Crystal	Space group	System	Functional	Remark	Result
La3MoO6	R-3	at 300 K	r²SCAN+U	-	a-axis phonon thermal conductivity κ_ph 7.7 W/m·K; lattice thermal conductivity along the b axis 7.7 W/m·K; phonon thermal conductivity parallel to c 5.3 W/m·K
rhombohedral silver orthotellurate	R-3	-	r²SCAN + SOC	The undoped crystal's own electrons and holes change the coefficient by 10 μV/K or more up to 10¹⁹ per cm³ at 600 K and up to 10²⁰ at 900 K, and the second set's often at heavier doping and lower temperature too. Those values, of which some even have their sign reversed, hang on the gap, and on giving electrons and holes the same relaxation time. r2SCAN usually makes a gap too narrow. HSE06 gives these bands a gap of 1.20 eV	intrinsic conductivity per unit relaxation time (σ/τ) at T = 300 K 0.0014 ×10¹⁸ per Ω m s; intrinsic conductivity per unit relaxation time (σ/τ) at T = 600 K 0.21 ×10¹⁸ per Ω m s; intrinsic conductivity per unit relaxation time (σ/τ) at T = 900 K 1.3 ×10¹⁸ per Ω m s